DFT results

crystal, space group, method, softest optical mode frequency at q = 0 (negative if unstable) [1/cm]
hexagonal AuBa2NiSb2, #187, r²SCAN, 41.55
cubic AgAlCuSc, #216, GGA-PBEsol, 106.8
tetragonal In3Ta2, #83, GGA-PBEsol, 73.83
tetragonal Ge4Li3Rh8Zn, #139, r²SCAN, 102.7